{"formula": "CH₃CHCHC* → CH₃CCHC* + H* on Co/Si-terminated CoSi(100)", "xc": "rev-vdW-DF2", "remark": "this method missed its lab check", "activation energy (Ea) relative to the adsorbed reactant state [eV]": 0.78}
{"formula": "amorphous Al2O3 with 7.2 OH per nm²", "case": "surface O atom (bonded to H and 2 Al; donating an H bond to O; 2.5 Å below the adsorbate-free surface's top heavy atom) beside intact adsorbed AlCl3, coverage 0.90 per nm²", "xc": "r²SCAN ΔSCF on r²SCAN+rVV10 geometries", "remark": "its lab check passed, but had no case like this; one small patch, and a learned potential made the glass; the surface is metastable, as it has a lower form; a bond of the surface opens", "O 1s core-electron binding energy (CEBE) from the adsorbate-free substrate's vacuum level on a scale anchored to one measured line [eV]": 538.03, "O 1s binding energy shift relative to the substrate peak [eV]": 2.00, "ΔBE_initial(O 1s) vs. substrate peak [eV]": 1.41, "final-state relaxation term in BE(O 1s) − BE(substrate O 1s) [eV]": 0.59}
{"formula": "trimethylsilylated α-cristobalite SiO₂(101) (2.4 OSiMe3/nm², 2.4 OH/nm²)", "case": "surface Si atom (bonded to O and 2 C, and to F of the adsorbate; 1.5 Å below the adsorbate-free surface's top heavy atom) beside reacted XeF2 (split into Xe (with no bond to the surface), F (on Si) and CH3F (with CH3 from the slab, with no bond to the surface)), coverage 0.61 per nm²", "xc": "PBEsol ΔSCF on r²SCAN+rVV10 geometries", "remark": "its lab check passed, but had no case like this; one of several forms of this termination; other products may be lower", "Si 2p3/2 core-electron binding energy (CEBE) from the adsorbate-free substrate's vacuum level on a scale anchored to one measured line [eV]": 106.76, "Si 2p3/2 binding energy shift relative to the substrate peak [eV]": -0.82}
{"formula": "ZrB2", "sg": "P6/mmm", "case": "slip by [0001] on (11-20), between atomic planes 1.58 Å apart", "xc": "LDA on r²SCAN geometries", "remark": "not checked against measurements", "unstable stacking-fault energy, also relaxed sideways [mJ/m²]": 3661}
{"formula": "amorphous In-Ga-Zn oxide (In:Ga:Zn = 2:1:3)", "case": "Zn atom (neighbours O at 1.95, 1.98, 2.01 and 2.06 Å; H at 1.88 Å; nearest metal Zn at 2.87 Å; 1.88 Å from the defect) at interstitial H (charge 0; as H on metal; nearest metals Zn at 1.8 Å, Zn at 1.9 Å, Zn at 2.6 Å, Ga at 2.6 Å and Zn at 3.0 Å)", "xc": "HSE06 on r²SCAN geometries", "remark": "a learned potential made the glass; the structure isn't a minimum in HSE06; this form is never the stable one in HSE06", "Ns↑ − Ns↓ in the atom's PAW sphere [electrons]": -0.007, "spin-up minus spin-down p occupancy of the atom's PAW sphere [electrons]": 0.005, "net spin of d character in the atom's projector augmented-wave sphere [electrons]": 0.036}
{"formula": "first transition state (TS1) for OH⁻ attack on GeH₃-SiH₃ (a cluster representing SiGe) leading to Ge–Si bond rupture in water", "case": "3 further explicit waters, etchant at 1 mol/L, direct path with no adduct; at this point: Ge-O forms and Ge-Si breaks", "xc": "B3LYP-D4/C-PCM", "Ge–Si distance to the leaving group [angstrom]": 3.017, "imaginary frequency (absolute value) [cm^-1]": 61, "length of the partially formed Ge-O bond [angstrom]": 1.927, "entering group–reaction centre–leaving group angle [°]": 171}
{"formula": "a vacancy of O at the 180° domain wall on (100) in polar orthorhombic (Pca21) HfO2", "case": "with the tetragonal pattern reversed and the polar layers in register, charge +1, defect at (0.25, 0.75, 0.25) of the non-polar parent's cell, 3-fold O site, one defect per 51 Å² of wall, wall moving with oxygen crossing the cation plane", "xc": "LDA on r²SCAN+rVV10 geometries", "remark": "not checked against measurements; the wall slides freely from some places; uncorrected for its images' field, which can attract the wall", "overall energy barrier for the domain wall to pass the defect, easier direction [eV]": 0.702, "overall energy barrier for the domain wall to pass the defect, harder direction [eV]": 0.723}
{"formula": "amorphous Si3N4 with 4.3 NH2 and 4.3 NH per nm²", "case": "tetrakis(dimethylamido)hafnium adsorbed on a full inhibitor layer of butyltrihydroxysilane (bound by Si(nBu)(OH)3 + NH2* → SiC4H11O3* + NH3; 3.4 per nm²), less one molecule per cell,, 1.16 nm² cell, gas at 10 Pa", "xc": "transition-state theory on optB88-vdW//r²SCAN+rVV10", "remark": "not checked against measurements; one patch of a glass that a learned potential made; the reference layer relaxed to a lower form; the slab has a lower form; with estimated vibrations", "common logarithm of the fraction of sites occupied by the intact molecule at equilibrium at 250 °C, disregarding reactions": -0.3}
{"formula": "elementary step C₂H₆* → 2CH₃* on CoSi₂(110) (Co/Si-terminated)", "xc": "rev-vdW-DF2", "remark": "not checked against measurements", "energy of reaction with all species adsorbed separately [eV]": -0.11}
{"formula": "zinc-blende SiGe", "sg": "F-43m", "case": "S migration by the interstitial mechanism, an ordered alloy, path: the lowest for long-range travel, charge 0", "xc": "HSE06 hybrid DFT", "remark": "not checked against measurements", "activation barrier for hopping [eV]": 1.64}
{"formula": "the gas-phase ligand exchange Ru(C2H5)Cp(CO)2 + AlH(CH3)2 → RuHCp(CO)2 + Al(C2H5)(CH3)2", "xc": "ωB97X-D3(BJ)", "length of the first reactant's ruthenium–carbon bond undergoing reaction [angstrom]": 2.13, "Mayer bond index for the Ru-C bond that reacts in the first reactant": 0.91, "Hirshfeld charge q_Ru in reactant 1 [e]": 0.33, "r(Al-H) for the reacting bond of reactant 2 [angstrom]": 1.59, "Mayer bond order (MBO) of the reactive Al–H bond in the second reactant": 0.94, "Hirshfeld charge on Al in the second reactant [e]": 0.55}
{"formula": "dissociation of Si(CH₃)₃(OC(CH₃)(CHC(CH₃)(O)))* into Si(CH₃)₂(OC(CH₃)(CHC(CH₃)(O)))* and CH₃* on Ir(111)", "xc": "rev-vdW-DF2", "remark": "this method missed its lab check", "activation energy (Ea) relative to the adsorbed reactant state [eV]": 1.18, "transition-state energy relative to the gas-phase reactant [eV]": -1.03}
{"formula": "germanium (Ge)", "sg": "No. 227", "case": "90° Shockley partials, Burgers vector 1/6⟨112⟩, line along ⟨110⟩, glide plane (111), core structure: glide set, with the double-period reconstruction, dipole array with cores 20 Å apart", "xc": "HSE06 on r²SCAN geometries", "remark": "not checked against measurements", "E_core + Eel + ESF per unit length of dislocation [eV/Å]": 0.484}
{"formula": "reaction Zr(N(CH3)2)4* + H* → Zr(N(CH3)2)3* + HN(CH3)2* on Si-terminated ZrSi2(021) (axes c < a < b)", "xc": "r²SCAN+rVV10//rev-vdW-DF2", "remark": "this method puts whole depositions too far uphill", "energy of reaction with all species adsorbed separately [eV]": -0.06}
{"formula": "InGaZnO4", "sg": "P2/m", "case": "vacancy of Ga next to interstitial H, Ga and Zn ordered in rows, charge -2, Cs symmetry, atom: the defect's H, with 1 O as neighbours", "xc": "r2SCAN meta-GGA", "Einstein frequency along the stiffest axis (all other atoms fixed) [cm^-1]": 3315, "Einstein wavenumber along the intermediate principal axis (all other atoms fixed) [cm^-1]": 925, "Einstein-oscillator wavenumber ν̃_E for one atom vibrating along its axis of smallest force constant in an otherwise rigid lattice [cm^-1]": 773}
{"formula": "gaseous ZnMe(iBu)⁺", "case": "doublet, cation of: isobutyl(methyl)zinc", "xc": "ωB97X-D3(BJ)", "zero-point vibrational energy (ZPVE) [eV]": 4.213}